Simulation summary

r2SCAN on r2SCAN+rVV10 geometries gives the reaction Si-C + HBr → Si-Br + H-C of one molecule with one Si-C bond in SiOCN glass (H atomic fraction 11%, model stoichiometry Si₄₀O₄₀N₁₈C₁₀H₁₄) (2.03 Å Si–C bond, the one site taken for a low TS, attacked Si neighbours 1 O, 1 N and 2 C, leaving C neighbours 4 Si, 99°, 115° and 116° to the bond) (remark: the same calculation in r2SCAN+rVV10 missed its lab check on reaction energies; the glass is a bond-switching model) an energy of reaction from the separated gas molecule and glass, negative when energetically favored of 0.30 eV. r2SCAN+rVV10//rev-vdW-DF2 gives the surface dissociation step CH₃C(O)CHC(CH₂)O* + * → CH₂C(O)CHC(CH₂)O* + H* on Al/Ru-terminated RuAl(110) (remark: not checked against measurements; the slab's lower magnetic state isn't used) a reaction energy at infinite separation of the adsorbed species of -0.25 eV. optB88-vdW//rev-vdW-DF2 gives the reaction SiHCl3* → SiCl3* + H* on Si-terminated Mo3Si(110) precovered with 8.9 C per nm² (1.35 nm² cell) (remark: not checked against measurements; the surface itself rearranges; an adsorbed state may be short-lived; may include a further rebuilding of the surface) a reaction energy at infinite separation of the adsorbed species of -1.12 eV. HSE06-D3(BJ)//r2SCAN+rVV10 gives the reaction Sb(CH3)3(g) → Sb(CH3)2* + CH3* (dissociative adsorption; Sb(CH3)2 goes to the Si rest atom and CH3 to the Si adatom) at an adatom and the nearest rest atom (bare Si and bare Si) on clean Si(111)-2×2 with adatoms (1.54 nm² cell) (remark: not checked against measurements) a reaction energy from separated reactants to product of -2.96 eV. rev-vdW-DF2 predicts that the reaction CHC(O)O* + O* → CC(O)O* + OH* on Rh(100) (remark: not checked against measurements) has a reaction energy at infinite separation of the adsorbed species of 0.03 eV. rev-vdW-DF2 gives the reaction TiO(CH3CH(CH3)O)3* → TiO(CH3CH(CH3)O)2* + CH3CH(CH3)O* on N/Ti-terminated TiN(100) (remark: this method puts whole depositions too far uphill) a reaction energy at infinite separation of the adsorbed species of 0.92 eV. r2SCAN+rVV10 gives the reaction SiH3* → SiH2* + H* (decomposition of an adsorbed fragment; the group's H moves to a surface C atom that is bonded to its site) at two bonded surface atoms (C-SiH3 and bare C) on otherwise H-covered diamond(110) (1.07 nm² supercell) (remark: not checked against measurements; the reference surface relaxed to a lower form) a ΔE of -0.09 eV. r2SCAN+rVV10//rev-vdW-DF2 gives the reaction SiH2Cl2* → SiHCl2* + H* on Si-terminated PtSi(011) (axes b < a < c) precovered with 5.1 F per nm² (1.58 nm² cell) (remark: not checked against measurements) a reaction energy at infinite separation of the adsorbed species of -0.12 eV. r2SCAN on r2SCAN+rVV10 geometries gives the reaction Ti-O + HCl → Ti-Cl + H-O of one molecule with one Ti-O bond in TiO₂ with an amorphous structure (a single typical 2.03 Å bond between the attacked Ti (bound to 6 O) and the leaving O (bound to 3 Ti, angles to the bond 107° and 118°)) (remark: the same calculation in r2SCAN+rVV10 missed its lab check on reaction energies; a learned potential made the glass; other bonds change too; the search is unsure in glasses with a metal; the molecule splits at another bond first) an energy of reaction from the separated gas molecule and glass, negative when energetically favored of 1.62 eV. rev-vdW-DF2 predicts that the reaction AlH2(acac)* → AlH(acac)* + H* on Al/Cu-terminated η2-CuAl(001) (axes b < c < a) (acac: acetylacetonate) (remark: this method puts whole depositions too far uphill) has a reaction energy at infinite separation of the adsorbed species of 0.07 eV. HSE06-D3(BJ)//r2SCAN+rVV10 with a CCSD(T) cluster correction predicts that the etch step (*O)SiF3 + CF3(g) → *O• + SiF3(CF3)(g) (CF3• breaking the last Si-O back bond, from the Si side; once the site has reacted with 2 HF) on amorphous SiO2 with 4.1 F per nm² (at a site where one Si atom starts bonded to F at 1.56, F at 1.57, F at 1.57, O at 1.60 Å, 1.45 nm² cell) (remark: not checked against measurements; one patch of a glass that a learned potential made; one site of one small amorphous model; other bonds change too; the surface is metastable, as it has a lower form) has a net reaction energy including product desorption, relative to the separated reactants of 3.15 eV, a reaction energy before product desorption, relative to the separated reactants of 2.64 eV and a product desorption energy of 0.51 eV. rev-vdW-DF2 predicts that the reaction Ni(tmeda)Cl* → NiCl* + tmeda* on Ni/Si-terminated NiSi(010) (axes b < a < c) (tmeda: tetramethylethylenediamine) (remark: this method puts whole depositions too far uphill) has a reaction energy at infinite separation of the adsorbed species of -0.15 eV. optB88-vdW//rev-vdW-DF2 predicts that the reaction MoF5* + SiI3* → MoF4* + SiFI3* on Si-terminated Mo5Si3(110) (remark: this method puts whole depositions too far uphill) has a reaction energy at infinite separation of the adsorbed species of 0.88 eV. r2SCAN+rVV10//rev-vdW-DF2 predicts that the reaction CH3C(CH2)CH3* → CH3C(CH)CH3* + H* on Mo/Si-terminated tetragonal MoSi2(110) (remark: not checked against measurements) has a reaction energy at infinite separation of the adsorbed species of 0.28 eV. HSE06-D3(BJ)//r2SCAN+rVV10 predicts that the etch step (*N)2(*NH)SiF + HF(g) + NH3(g) → (*N)(*NH)SiF2 + *NH + NH3(g) (HF breaking the Si-N back bond (to *N), with NH3 as the proton's relay) on a-Si₃N₄ (NH₂ areal density = 4.3 nm⁻², NH areal density = 4.3 nm⁻²) (1.16 nm² slab cell, reaction at the Si with starting bonds of 1.61 Å to F and 1.70, 1.78 and 1.82 Å to N, of which the 1.78 Å one is cleaved) (remark: not checked against measurements; its edge-sharing tetrahedra may be unusually reactive; one patch of a glass that a learned potential made; one site of one small amorphous model; other bonds change too; the surface is metastable, as it has a lower form) has an energy of the separated products relative to the separated reactants of -1.32 eV and an energy of the adsorbed products relative to the separated reactants of -1.57 eV. r2SCAN+rVV10//rev-vdW-DF2 gives the reaction Ni(tmeda)Cl* + Al(C2H5)3Cl* → Ni(tmeda)(C2H5)Cl* + Al(C2H5)2Cl* on Al-terminated Ni2Al3(10-11) (tmeda: tetramethylethylenediamine) (remark: this method puts whole depositions too far uphill; a bond is so stretched that an adsorbate may be little more than its pieces; a pose with a barely broken bond is lower) a reaction energy at infinite separation of the adsorbed species of 1.08 eV. r2SCAN on r2SCAN+rVV10 geometries gives the reaction Se-Se + HBr → Se-Br + H-Se of one molecule with one Se-Se bond in amorphous GeSe2 (at one 2.36 Å bond picked as typical, with the attacked Se bonded to 1 Ge and 1 Se, and the leaving Se to 1 Se and 1 Ge at an angle of 101° to the bond) (remark: the same calculation in r2SCAN+rVV10 missed its lab check on reaction energies; a learned potential made the glass) an energy of reaction from the separated gas molecule and glass, negative when energetically favored of 0.64 eV. HSE06-D3(BJ)//r2SCAN+rVV10 predicts that the reaction Be (adatom) + Ga (top layer) → Be (top layer) + Ga (adatom) (an adatom's exchange into the top layer) on clean (110)-oriented GaP surface (1.25 nm² surface cell) (remark: not checked against measurements) has a reaction energy ΔE of -1.36 eV. optB88-vdW//rev-vdW-DF2 gives the CHCHCH* fragmentation step giving C₂H₂* + CH* on an Pt(111) slab (remark: not checked against measurements) a reaction energy at infinite separation of the adsorbed species of -0.41 eV. rev-vdW-DF2 predicts that C₂H₆* → 2 CH₃* on Al-terminated NiAl(100) (remark: not checked against measurements) has a reaction energy at infinite separation of the adsorbed species of -1.03 eV. RPBE//r2SCAN+rVV10 predicts that the reaction Cl* + H* → HCl(g) (recombinative desorption) at neighbouring atoms of two dimers in one row (Si-Cl and Si-H) on Si₀.₂₅Ge₀.₇₅(001)-(2×1) with H background coverage around the reaction site (2.51 nm² surface cell) (remark: not checked against measurements; one random arrangement of the alloy) has an energy of reaction to the separated products of 2.77 eV, a pre-desorption reaction energy (to adsorbed products) of 2.75 eV and a desorption energy of the gaseous product of 0.01 eV. rev-vdW-DF2 gives the reaction N2H4* → 2 NH2* on Ir(111) precovered with 1.9 (EtCp) per nm² (1.61 nm² cell) (remark: not checked against measurements) a reaction energy at infinite separation of the adsorbed species of -0.97 eV. rev-vdW-DF2//r2SCAN+rVV10 predicts that the reaction O-AlEt2* + H2O → O-AlEt(OH)* + C2H6 (co-reactant's ligand exchange; following O-H* + AlEt3 → O-AlEt2* + C2H6; the grafted Al is bonded to two O of the surface) on hydroxylated monoclinic ZrO2(-111), with 4.5 bridging OH per nm² (1.33 nm² cell) (remark: not checked against measurements; other bonds change too) has an energy of the separated products relative to the separated reactants of -1.99 eV, a ΔE (separated reactants → adsorbed products, before desorption) of -2.25 eV and a desorption energy of the gas-phase product of 0.26 eV. optB88-vdW//rev-vdW-DF2 gives the reaction Al(CH3)* → Al* + CH3* on Al/Co-terminated CoAl(110) precovered with 7.7 Al(CH3) per nm² (surface cell area 0.91 nm²) (remark: this method puts whole depositions too far uphill) a reaction energy at infinite separation of the adsorbed species of 2.10 eV. PBE0-D3(BJ) on r2SCAN+rVV10 geometries predicts that the reaction W-O + H2O → W-OH + H-O of one molecule with one W-O bond in WO₃ with an amorphous structure (single 1.76 Å bond picked for low TS energy, attacked W 5-fold coordinated by O, leaving O 2-fold coordinated by W, bond angle at that O 126°) (remark: the same calculation in r2SCAN+rVV10 missed its lab check on reaction energies; a learned potential made the glass; other bonds change too; its cells are open ones, with large voids; the search is unsure in glasses with a metal) has an energy of reaction from the separated gas molecule and glass, negative when energetically favored of -0.89 eV. rev-vdW-DF2 gives the HCOOH* → CHOH* + O* step on the (0001) facet of Ru precovered with 2.9 TMM per nm² (1.02 nm² cell, tmm: trimethylenemethane) (remark: not checked against measurements; an adsorbed state may be short-lived) a reaction energy at infinite separation of the adsorbed species of -0.18 eV. rev-vdW-DF2 predicts that the surface reaction CH₂CHCH₂O_ads → CH₂CHCH₂_ads + O_ads on single-crystal Ni(111) (remark: not checked against measurements) has a reaction energy at infinite separation of the adsorbed species of -0.69 eV. RPBE//rev-vdW-DF2 gives the splitting of surface-bound SiH₂Cl₂ into surface-bound SiH₂Cl and Cl on the Co/Si-terminated (100) face of CoSi already carrying 3.4 CO adsorbates per square nanometer (surface cell area 1.17 nm²) (remark: not checked against measurements) a reaction energy at infinite separation of the adsorbed species of -0.11 eV. r2SCAN+rVV10 predicts that the reaction Y-O + HBr → Y-Br + H-O of one molecule with one Y-O bond in amorphous Y2O3 (at one 2.21 Å bond picked as typical, with the attacked Y bonded to 6 O, and the leaving O to 4 Y at angles of 100°, 104° and 123° to the bond) (remark: this method missed its lab check on reaction energies; a learned potential made the glass; other bonds change too; the search is unsure in glasses with a metal; the molecule falls apart with no barrier; the attacked bond doesn't fully break) has an energy of reaction from the separated gas molecule and glass, negative when energetically favored of -0.28 eV. rev-vdW-DF2 gives the reaction N2H4* → NH2NH* + H* on Mo(110) precovered with 12.5 CO per nm² (1.12 nm² cell) (remark: not checked against measurements) a reaction energy at infinite separation of the adsorbed species of -0.66 eV. rev-vdW-DF2//r2SCAN+rVV10 predicts that the reaction F* + H* → HF(g) (recombinative desorption) at two bonded surface atoms (Ge-F and Ge-H) on otherwise H-terminated Ge(110) (1.36 nm² surface cell) (remark: not checked against measurements) has an energy of reaction to the separated products of 1.40 eV, a pre-desorption reaction energy (to adsorbed products) of 1.10 eV and a desorption energy of the gaseous product of 0.30 eV. r2SCAN+rVV10 predicts that the reaction GeH3(g) + H* → GeH4(g) (abstraction by a radical) at a surface Sn atom next to Ge on Ge(001)-(2×1)-H surface (2.56 nm² surface cell) (remark: not checked against measurements) has an overall reaction energy, from separated reactants to separated products of -0.92 eV, a reaction energy ΔE, separated reactants → adsorbed products (before desorption) of -1.07 eV and a desorption energy of the gaseous product of 0.16 eV.